First-principles data

tetragonal Ga2SiTe (space group I-42d) was studied in TASK, where its hole mass (harmonic mean over directions) equals 0.194 m_e.
Mg substituting for Ti in TiCoNi2Al4 (space group P4/mmm) (1 in 4) was studied in GGA-PBEsol, where its substitution energy equals 1.14 eV.